According to transition-state theory on optB88-vdW//r2SCAN+rVV10, the reaction Ru(EtCp)2 → C14H17Ru* + H* (by C-H scission, on the surface's metal atoms; Ru(EtCp)2 = bis(ethylcyclopentadienyl)ruthenium) on bare TiN(100) (1.16 nm² cell, gas at 10 Pa) (remark: r2SCAN+rVV10 missed its lab check on sticking probabilities; crowded by its periodic images; its electronic state is in doubt) has an Arrhenius activation energy for reaction from the adsorbed state (250 °C) of 1.14 eV and a log10 of the rate constant from the adsorbed state in s⁻¹ at 250 °C of 2.2.
According to transition-state theory on r2SCAN-D4//PBE0-D3(BJ), the gas-phase reaction Ni(Me-amd)2 + H2O → Ni(OH)(Me-amd) + HMe-amd (Me-amd: N,N'-dimethylacetamidinato) (remark: not checked against measurements; the saddle lies below the separated products; the products need a change of spin; the barrier from the reactants' complex may be much higher) has a log10 of the pseudo-first-order rate constant in s⁻¹ at 100 Pa of co-reactant and 200 °C of -0.2, a log10 of the pseudo-first-order rate constant in s⁻¹ at 100 Pa of co-reactant and 300 °C of 0.3 and a log10 of the pseudo-first-order rate constant in s⁻¹ at 100 Pa of co-reactant and 400 °C of 0.8.
According to PBEsol ΔSCF on r2SCAN+rVV10 geometries, a surface O atom (bonded to H and 2 Al; donating an H bond to O; 3.4 Å below the adsorbate-free surface's top heavy atom) beside reacted HF (split into F (on Al) and H (on O)) on amorphous Al2O3 with 7.2 OH per nm² (coverage 0.90 per nm²) (remark: its lab check passed, but had no case like this; one small patch, and a learned potential made the glass; the surface is metastable, as it has a lower form; other products may be lower) has an O 1s binding energy (referenced to the vacuum level of the adsorbate-free surface, calibrated to one measured line) of 537.03 eV and an O 1s BE shift from the substrate signal of 0.99 eV.
According to r2SCAN on r2SCAN+rVV10 geometries, a surface Ni atom (bonded to 4 Si, and to Br of the adsorbate; 0.2 Å above the adsorbate-free surface's top heavy atom) beside intact adsorbed HBr on bare NiSi(010), in the setting Pnma, whose b is the shortest axis (coverage 0.89 per nm²) (remark: the thin slab distorts; the surface is metastable, as it has a lower form; at best metastable, as a reacted form is lower) has a Q_Bader of Ni (ground state) of -0.41 e and a q_Bader(Ni) with the core hole (hole charge included) of -0.02 e.
At the PBE0-D3(BJ)//ωB97X-D3(BJ) level, the Br⁻ + GaO⁺ ion-pair channel of gas-phase GaOBr under electron impact (remark: not checked against measurements) shows an Eth (thermochemical, 0 K) of 9.64 eV.
At the PBE0-D3(BJ)//ωB97X-D3(BJ) level, the gas-phase dissociation IrH(CO) → IrH + CO (remark: not checked against measurements; includes a large, rough spin-orbit shift) shows a 0 K bond dissociation energy of 2.55 eV.
According to PBEsol on r2SCAN+rVV10 geometries, Gd substituting for Hf at the 180° domain wall on (100) in ferroelectric orthorhombic (Pca2_1) HfO2 (with the tetragonal pattern kept and the polar layers in register, charge -1, defect at (0, 0, 0) of the non-polar parent's cell, one defect per 51 Å² of wall) (remark: not checked against measurements; the fixed cell favours places midway through a step; uncorrected for its images' field, which can attract the wall) has an Eb to the domain wall (positive if attractive) of 0.088 eV.
According to DFT-HSE06, polar Pca2₁ HfO2 containing Cd on 6.25% of cation sites together with compensating O-site vacancies on 3.12% of O sites (stress-free, one quasi-random Hf30Cd2O62 cell, single domain, axis 1 the long one and 3 along the polarization as counted from fluorite) (remark: not checked against measurements) has an e33 of -1.00 C m⁻², an e31 of -1.46 C m⁻², an e32 of -1.32 C m⁻², an e15 of -0.22 C m⁻² and an e24 of 0.43 C m⁻².
At the scalar-relativistic ωB97M-V level, an isolated pair of neutral Os and Au atoms (lowest electronic state found, head-on collision, by centre-of-mass energy) (remark: not checked against measurements; lacks spin-orbit coupling, which matters here) shows a distance of closest approach at 1 eV of 2.044 angstrom, a distance of closest approach at 3 eV of 1.937 angstrom, a distance of closest approach at 10 eV of 1.747 angstrom, a distance of closest approach at 30 eV of 1.518 angstrom and a distance of closest approach at 100 eV of 1.251 angstrom.
According to DD-RSH-CAM, substitutional In on the Al site in Al7BN8 [Cm, No. 8] (an ordered alloy, on the 4b site with 4 N neighbours at a mean 1.90 Å) has a zero-phonon line for electron capture in charge state +3 of 5.17 eV, a relaxation energy for electron capture in charge state +3 of 1.10 eV, a mean phonon energy ħω for electron capture at q = +3 of 88 meV, a Huang–Rhys factor S (lower bound, electron capture, q = +3) of 12.5, a classical electron capture barrier ΔEb (initial charge +3) of 3.77 eV and a luminescence peak if a centre of charge +3 captures an electron radiatively of 4.07 eV.
According to DFT-HSE06, Al on N's site in wurtzite AlN [P63mc] (charge 0, spin 1, about C3v symmetry, nucleus: Al with 4 N at 1.87 to 1.90 Å, 4.88 Å from the atom with the most spin, mean of 6 alike) (remark: the isotropic part lacks core polarization) has an isotropic ²⁷Al HFCC of 6.92 MHz and a b(²⁷Al) = (A∥ − A_iso)/2 of 0.80 MHz.
At the r2SCAN+rVV10 level, AlHMe2 adsorbed on bare CoSi2(111), ending in a Si-Co-Si trilayer (coverage 0.91 per nm², intact) (remark: at best metastable, as a reacted form is lower in r2SCAN+rVV10) shows a deformation energy of the surface of 0.00 eV, a ΔE_def of the adsorbate of 0.00 eV, an interaction energy of the deformed adsorbate and surface of -0.31 eV and a nonlocal vdW term of the adsorption energy of -0.22 eV.
According to DFT-HSE06, substitutional Re on the In site in zinc-blende indium phosphide [F-43m, No. 216] has a zero-phonon line for electron capture in charge state +1 of 0.90 eV, a relaxation energy for electron capture in charge state +1 of 0.13 eV, a mean phonon energy ħω for electron capture at q = +1 of 25 meV, a Huang–Rhys factor S (lower bound, electron capture, q = +1) of 5.1, a classical electron capture barrier ΔEb (initial charge +1) of 1.15 eV and a luminescence peak if a centre of charge +1 captures an electron radiatively of 0.77 eV.
At the RPBE level, the bcc Mo(110) / CsCl-type RhAl(110) junction (listed from the bottom up, matched at 4:2 surface cells, strained by up to 2.9%, close-packed rows parallel) (remark: the same calculation in r2SCAN missed its lab check; an idealized interface) shows a Wad (RhAl on Mo) of 3.81 J/m².
At the r2SCAN-D4//ωB97X-D3(BJ) level, the gas-phase dissociative ionization e⁻ + Mo(NCMe)2 → Mo(NCMe)⁺ (rearranged) + MeCN + 2 e⁻ (NCMe: acetonitrile) (remark: not checked against measurements; an electronic state is unsure) shows an Eth (thermochemical, 0 K) of 6.19 eV.
According to DFT (LDA), Sc- and Ta-codoped o-Hf0.5Zr0.5O2 (Pca2₁), Sc at 12.5% and Ta at 12.5% of the cation sublattice (stress-free, one quasi-random Hf12Zr12Sc4Ta4O64 cell) (remark: not checked against measurements) has an a lattice parameter of 5.175 angstrom, a unit-cell dimension along the b axis of 4.967 angstrom and a c lattice parameter of 4.991 angstrom.
According to r2SCAN+rVV10, wurtzite GaN doped with 4.17% Sc on the cation sites (stress-free, one quasi-random Ga46Sc2N48 cell) has a Q_Bader(Ga), mean of 1.67 e, a Q_Bader(Sc), mean of 1.90 e and a Q_Bader(N), mean of -1.67 e.
According to ωB97M-V/C-PCM//B3LYP-D4, aqueous-phase scission of the germanium–silicon bond in GeH(SiH3)F-SiH3 (a molecular model for SiGe) by the F⁻ ion (3 further explicit waters, etchant at 1 mol/L, associative path) (remark: this method missed its lab check; the change with temperature is unreliable; ωB97M-V's barriers for Ge and SiGe are far above those from measured etch rates) has a log₁₀(k_TST/s⁻¹) per bond (80 °C, [etchant] = 1 M) of -8.9.
According to DFT-r2SCAN, an O atom (neighbours Ga at 1.85 Å (which has 4 O), In at 2.14 Å (5 O), In at 2.16 Å (4 O), In at 2.62 Å (6 O); 2.67 Å from the defect) at interstitial H (charge -1; as H on metal; nearest metals In at 1.9 Å, In at 1.9 Å, In at 2.9 Å, Zn at 3.3 Å and Ga at 3.4 Å) in amorphous In-Ga-Zn oxide (In:Ga:Zn = 2:1:1) (remark: not checked against measurements; a learned potential made the glass; usually not the lowest form at this charge; without the cell's charged background, about 0.2 eV higher per unit of positive charge; with the core hole its sign may differ) has a ΔEB(O 1s, initial state) with respect to the pristine-film O average of 0.10 eV and a defect-induced initial-state shift in the O 1s binding energy of the same atom of 0.64 eV.
According to rev-vdW-DF2, the H-loss step CHNH* → CNH* + H* on the ScSi(010) slab (Sc/Si-terminated, bulk cell edges c < a < b) (remark: not checked against measurements) has a ΔE_rxn (species adsorbed separately) of 0.02 eV.
At the rev-vdW-DF2 level, W(CO)6/Mo(110), clean surface (coverage 0.89 per nm², intact) (remark: the same calculation in r2SCAN+rVV10 missed its lab check; partly dissociated, with a bond stretched by over 18%) shows a binding energy to the surface (negative if bound) of -4.75 eV.
At the HSE06 on r2SCAN geometries level, an O atom (bonded to 4 Zn; 2.38 Å from the defect) at an O vacancy holding two H (charge 0; as two H on metals; the missing O was bonded to 1 In, 1 Ga and 2 Zn; nearest metals Zn at 1.7 Å, Ga at 1.9 Å, Zn at 2.3 Å, In at 2.4 Å and Zn at 3.5 Å) in amorphous phase of In-Ga-Zn-O with 1:3:2 cation stoichiometry (remark: such values missed their lab check; a learned potential made the glass) shows a ¹⁷O QCC (C_Q) of 2.85 MHz.
According to LAK, a vacancy on an O site in a stack of m-HfO2(010) with Pt(111) electrodes on both sides (9.7 Å from the electrode's outer plane at interface 2, in the monoclinic HfO2, at a site bonded to 3 Hf, 9.4×10¹³ per cm²) (remark: one site in one model; includes a wider rearrangement of the stack; a lone defect's would differ; includes a false magnetism of the electrode; far spins add noise; not checked against measurements) has a defect formation energy for electrons exchanged with the electrode Fermi level, with respect to O2 molecules of 5.42 eV, an energy change on transferring O from this site to an interstitial site within the gate metal (negative if favorable) of 6.69 eV and an interface segregation energy of O from this site, nearer interface (negative if favourable) of 2.94 eV.
According to rev-vdW-DF2//r2SCAN+rVV10, the reaction SiMe2(NMe2)2 → SiMe2(NMe2)* + NMe2* (SiMe2(NMe2)2 = bis(dimethylamino)dimethylsilane) on disordered RuO2 on Ru(0001) with an OH density of 3.8 nm⁻² (ruthenium native-oxide model) (1.57 nm² cell) (remark: r2SCAN+rVV10 missed its lab check on barriers; includes a change of the surface's moments; includes a rearrangement of the surface; its electronic state is in doubt; one patch of a glass that a learned potential made) has a barrier height measured from the adsorbed state of 1.21 eV.
At the PBEsol (partly with r2SCAN force constants) + T-matrix and Boltzmann transport level, substitutional Zr on the C site in 3C-silicon carbide [F-43m, No. 216] (neutral, Zr relaxed off the site, like an interstitial beside a vacancy, 1e20 defects/cm³) (remark: the same calculation in r2SCAN missed its lab check; from a small supercell, whose images affect the defect strongly) shows an average rate of phonon scattering by defects at 2 THz of 6.5 ns⁻¹, an average rate of phonon scattering by defects at 3 THz of 520 ns⁻¹, an average rate of phonon scattering by defects at 4 THz of 100 ns⁻¹, an average rate of phonon scattering by defects at 6 THz of 120 ns⁻¹, an average rate of phonon scattering by defects at 8 THz of 210 ns⁻¹ and an average rate of phonon scattering by defects at 12 THz of 190 ns⁻¹.
At the rev-vdW-DF2 level, the reaction SiF3N(CH3)2* → N(CH3)2* + SiF3* on Si-terminated tetragonal MoSi2(112) shows a breaking N-Si bond distance at the TS of 1.92 angstrom, a rigid-slab imaginary frequency at the first-order saddle point, given as a positive number of 72 cm-1, a q_ads(TS), net Bader charge of -0.40 e and a zero-point vibrational energy correction to the forward reaction barrier of -0.01 eV.
According to optB88-vdW//rev-vdW-DF2, Ru(tmm)(CO)3 adsorbed on Ru/Si-terminated CsCl-type RuSi(110) (tmm: trimethylenemethane) (remark: the same calculation in rev-vdW-DF2 missed its lab check) has a ΔE_ads (negative for stable adsorption) of -0.56 eV and a ΔEf [Ru(s), CH4(g), H2O(g), H2(g) reference] of 9.38 eV.
At the r2SCAN+rVV10 level, Ti_6 cluster on the clean TaC(100) surface (lowest flat-lying form) (remark: its magnetic state differs between methods) shows a shortest intracluster Ti–Ti distance of 2.74 angstrom, a shortest bond length to surface C of 2.01 angstrom, a Q_Bader of the cluster of 3.72 e, a sum of the Hirshfeld spin moments of the cluster atoms of 8.5 μ_B and an energy to detach the cluster from the support with its shape held frozen (positive if bound) of 19.14 eV.
According to r2SCAN+rVV10, Cs single atom on pristine 2D hexagonal bilayer SiO2, free-standing (where it lands) has a Cs Bader charge of 0.78 e, an atomic moment of cesium by Hirshfeld analysis of 0.19 μ_B, a total magnetisation of 1 μ_B and a shortest cesium–oxygen distance of 3.24 angstrom.
At the rev-vdW-DF2 level, the reaction CH3CHNC(CH3)NC(CH2)CH3* → CH3C(CH2)NC(CH3)NCCH3* + H* on Ni-terminated δ-Ni2Si(100) (axes b < a < c) (remark: this method missed its lab check) shows a barrier height from the adsorbed reactant to the transition state of 1.02 eV and an Ea,app (from the gas-phase reactant) of -2.10 eV.
According to LAK on r2SCAN geometries, an O atom (neighbours Ga at 1.90 Å (which has 3 O), Zn at 1.94 Å (4 O), In at 2.13 Å (5 O); 1.94 Å from the defect) at an O vacancy (charge 0; the missing O was bonded to 2 In, 1 Ga and 1 Zn; nearest metals Ga at 1.6 Å, In at 1.7 Å, Zn at 2.1 Å, In at 2.5 Å and In at 3.5 Å) in amorphous phase of In-Ga-Zn-O with 2:3:1 cation stoichiometry (remark: such values missed their lab check; a learned potential made the glass) has a ¹⁷O QCC (C_Q) of 4.22 MHz and an asymmetry parameter of the nuclear quadrupole interaction of 0.57.
According to ωB97M-V//r2SCAN+rVV10, the reaction Zn* + 2 F* + pyridine(g) → Zn vacancy + ZnF2(py)(g) (py = pyridine) at a top Zn atom (originally bonded to 4 F and 1 O) on fluorinated wurtzite ZnO(10-10), with 11.9 F per nm² (1.34 nm² cell) (remark: not checked against measurements; the surface is metastable, as it has a lower form) has an overall reaction energy per removed atom of 1.53 eV.